Calculated properties

Formula  Symmetry  Case  Functional  Calculated bandgap [eV]  observed
WMo3S2Se6  Cm  -4.5% biaxial strain in the (100) plane, other dimensions held  PBE+D3(BJ)  0.76  -
Hf2ZrNbO8  Pmm2  (001)-plane biaxial strain: -1%  DFT (PBE)  0.00  -
TaC  Fm-3m  lattice fixed to that of ZrC  DFT (PBE)  0.00  -
epsilon-HfH2  -  -  WC  0.00  -
PbCl2  Fm-3m  +3% uniaxial deformation along [110]  HSE06 hybrid DFT  4.35  unstrained PbCl2 (orthorhombic, Pnma): band gap = 4.86 eV (5 K, from n=1 and n=2 excitons, assumed hydrogenic, exciton series)
Nb2O5  Cmmm  -  revTPSS  1.53  Nb2O5 (phase not stated): band gap = 3.4 eV (approximate)
PbCdSe2  R-3m  at 1 GPa  r2SCAN meta-GGA  0.69  -
TaW6  C2/m  -1.2% biaxial strain in the (001) plane  r2SCAN meta-GGA  0.00  -
BaSrSi4  P2/m  -  DFT (PBEsol)  0.00  -
NbTi3O8  P2/m  (010)-plane biaxial strain: -1%  DFT (PBE)  0.00  -
Sr2HfPbO6  I4/m  -  DFT (PBEsol)  2.36  -
t-HfO2  -  (001)-plane biaxial strain: -2.4%  HSE06@PBE  6.27  HfO2 (phase not stated): band gap = 6.0 eV (gate oxide)
LiGaO2  P41212  -  DFT (PBEsol)  3.27  LiGaO2 (Pna21): band gap = 5.2 eV
Ti3Se2O4  C2  -  PBE0  3.07  -
Ba2SnTiO6  P4mm  +4.5% shear strain between [001] and [100]  DFT-LDA  2.40  -
CrZrCN  P4/mmm  -  HSE06 hybrid DFT  0.00  -